Calculated properties

compound; symmetry; system; functional; remark; result
zinc-blende ZnS; F-43m; Si substituting for S, 1 in 16; PBEsol; -; "net spin magnetisation per cell 2 μB; maximum local spin moment 0.470 μB"
Zr2Pd9Zn; No. 123; point defect Li_Pd (site 4 of 4), 1 of 36 replaced; r2SCAN; -; ΔE_sub 0.0 eV
AgCuAl2S4; No. 121; point defect Co_Al, 1 of 8 replaced; PBEsol; doubtful: the moment doesn't fit the electron count, so bands are partly filled on this k-mesh; "computed largest E_g near the Fermi energy 0.399 eV; computed HOMO-LUMO gap 0.000 eV"
Cu6Zn5Ge; P2/m; (001) surface, 19.1 Å film; r2SCAN; -; "average distance from each atom to its closest neighbor 2.563 Å; film thickness measured between the outermost atomic centers 17.56 Å; shortest interatomic distance d_min 2.539 Å"
(100)-oriented SrMgPtGa2 surface; No. 44; 8.7 Å thick; HSE03; doubtful: it includes the strain energy of another functional's geometry; surface formation energy 0.9 J m⁻²
SrRh2B2; No. 70; point defect Ba_Sr, 1 of 8 replaced; r2SCAN+SOC; -; ΔE_sub 0.7 eV
ordered In0.5GaAl0.5O3; No. 15; -; r2SCAN; -; conduction-band effective mass 0.28 m0
RaS2; No. 15; point defect O_S, 1 of 16 replaced; r2SCAN+rVV10; doubtful: it includes the strain energy of another functional's geometry; ΔE_sub -0.3 eV
CsVMo2O8; -; (10-10)-oriented film, thickness of about 15 Å, with substitution of the outermost Mo by W; PBEsol; -; "average distance from each atom to its closest neighbor 1.850 Å; thickness t measured between outermost atomic centres 12.76 Å; nearest-neighbor distance between a substituted site and the rest of the film 1.725 Å"
Y5Au2Sb; No. 140; point defect Ag_Au, 1 of 8 replaced; PBEsol; -; average DOS within approximately ±0.4 eV of the Fermi level 0.913 states/eV per atom
ordered Cs2S0.5Te0.25Se0.25; No. 12; -; mBEEF; doubtful; hole effective mass (harmonic mean over directions) 3.549 m0
(10-11)-oriented MgCrO3 surface; No. 148; 8.2 Å thick; HSE06; -; maximum local spin moment 2.458 μB